formula  space group  functional  lowest optical-branch frequency at the BZ center (negative for an imaginary mode) [cm⁻¹]
rhombohedral SrCoF6  R-3m  r²SCAN  -45.95